DFT results

one Br guest atom on suspended monolayer graphene with a V2 vacancy in which the 4 rim carbons are replaced by N, where it lands
functional: RPBE-D3(0) on r²SCAN+rVV10 geometries
total magnetization: 1 μB

amorphous mixed oxide of indium, gallium and zinc in the atomic proportions 1:4:1, O atom (neighbours Ga at 1.82 Å (which has 4 O), In at 2.11 Å (5 O), In at 2.35 Å (5 O); 2.78 Å from the defect) at interstitial H (charge -1; as H on metal; nearest metals Ga at 1.6 Å, Ga at 2.1 Å, In at 3.1 Å, Ga at 3.3 Å and Ga at 3.4 Å)
functional: r²SCAN ΔSCF
remark: not checked against measurements; a learned potential made the glass; usually not the lowest form at this charge; includes a lasting rearrangement of the glass; without the cell's charged background, about 0.2 eV higher per unit of positive charge
EB(O 1s) − ⟨EB(O 1s, defect-free film)⟩: -0.53 eV

amorphous Ga2O3, O atom (bonded to 3 Ga; 2.73 Å from the defect) at an O vacancy holding one H (charge +1; as H on metal; the missing O was bonded to 3 Ga; nearest metals Ga at 1.6 Å, Ga at 2.8 Å, Ga at 3.0 Å, Ga at 3.1 Å and Ga at 3.3 Å)
functional: DFT (r2SCAN)
remark: not checked against measurements; a learned potential made the glass; without the cell's charged background, about 0.2 eV higher per unit of positive charge; with the core hole its sign may differ
initial-state contribution to the O 1s binding energy shift from the average over O atoms in the defect-free film: 0.36 eV
initial-state ΔBE(O 1s) vs. the same atom without the defect: -0.14 eV

Ruddlesden-Popper Sr5Ti4O13 with 2 Al for Ti and 1 O vacancy in 2 formula units, lowest arrangement found, stress-free, space group C2, the ideal Ruddlesden-Popper cell's axes a ≤ b
functional: DFT-LDA
remark: the same calculation in PBEsol on the r2SCAN+rVV10 structure missed its lab check
optical dielectric constant along the a axis: 5.23
ion-clamped dielectric constant along b: 5.23
high-frequency dielectric constant along c: 5.13

cubic SrTiO3 [Pm-3m], K on Ti's site
functional: hybrid DFT (HSE06)
remark: this charge state isn't settled
shortest K–O bond length, q = -1: 2.31 Å
off-center displacement of K (charge state -1): 0.69 Å
shortest K–O bond length, q = -3: 2.26 Å
off-center displacement of K (charge state -3): 0.01 Å

rutile TiO2 [P42/mnm], Pd on Ti's site, charge -2, spin 1, about D2h symmetry, nucleus: Ti with 6 O at 1.86 to 2.01 Å, 2.93 Å from the atom with the most spin, mean of 2 alike
functional: PBEsol on HSE06 geometries
remark: hardly checked against measurements for such a metal; much of the isotropic part may be the PAW potential's error; the orbital term is left out, and may be large
isotropic HFCC of titanium-47: 0.53 MHz

clean AlN(10-10) surface, ordered monolayer of the thiol C7H8S (R-SH → RS* + H*, R = benzyl, H* on a surface anion), 3.24 molecules per nm², 1 per cell
functional: optB88-vdW on rev-vdW-DF2 geometries
remark: not checked against measurements
energy of reaction per attached molecule starting from the unfunctionalised substrate and the gas (negative if downhill): -3.57 eV

Ta5N6 [P63/mcm], interstitial C, C takes a site of N and pushes that atom out, under 1 bar each of CH4 and H2, if no compound forms
functional: RPBE on rescaled r²SCAN geometries
remark: not checked against measurements; the real crystal is probably full of vacancies, unlike this ideal one
log10 of the equilibrium concentration of dissolved C in atoms per host atom at 100 °C: -59.2
log10 of the equilibrium concentration of dissolved C in atoms per host atom at 400 °C: -30.7
log10 of the equilibrium concentration of dissolved C in atoms per host atom at 800 °C: -17.3

the reaction Si2Cl6* → SiCl2SiCl3* + Cl* on Si-terminated CoSi2(111) precovered with 3.6 CO per nm², 1.12 nm² cell
functional: harmonic transition-state theory on rev-vdW-DF2
remark: this method missed its lab check on clean surfaces' barriers; may be too fast, as any rise to the separated fragments isn't counted
200 °C forward rate constant, log10(k/s⁻¹): -0.6
300 °C forward rate constant, log10(k/s⁻¹): 1.7
400 °C forward rate constant, log10(k/s⁻¹): 3.3
log10 of the reactive sticking probability at 300 °C, assuming no blocking by the layer: -10.3

titanium monocarbide [Fm-3m, #225], one O atom captured by the C monovacancy, O next to 6 Ti, including the vacancy's formation, O taken from O2 gas, removed C referred to the pure element
functional: r²SCAN+rVV10 on rescaled r²SCAN geometries
remark: not checked against measurements
dissolution energy neglecting zero-point vibrations: -4.60 eV
solution energy with zero-point vibrational energy (ZPVE) evaluated at the r2SCAN level: -4.58 eV

amorphous In-Zn oxide (In:Zn = 1:1), O atom (bonded to 1 In and 3 Zn; to 1 In and 2 Zn without the defect; 3.02 Å from the defect) at an O vacancy (charge 0; the missing O was bonded to 1 In and 3 Zn; nearest metals In at 1.5 Å, Zn at 1.9 Å, Zn at 2.2 Å, Zn at 2.9 Å and Zn at 3.3 Å)
functional: DFT (r2SCAN)
remark: not checked against measurements; a learned potential made the glass; with the core hole its sign may differ
initial-state contribution to the O 1s binding energy shift from the average over O atoms in the defect-free film: 0.45 eV
initial-state ΔBE(O 1s) vs. the same atom without the defect: 0.49 eV

GaAlAs2 in the P-4m2 structure with 1.56% substitution of As by Se (3.4×10²⁰ cm⁻³), ordered alloy, periodic array of neutral dopants, at the undoped r2SCAN lattice, no spin-orbit coupling
functional: LAK on r²SCAN geometries
remark: the same calculation in HSE06 missed its lab check
ΔEBM (pristine host, rigid-band model, equal electron density): 0.184 eV
rigid-band conductivity effective mass of the pure host at the same free-electron density: 0.311 m_0
unscreened ħω_p (undoped host, rigid bands, same electron concentration): 1.23 eV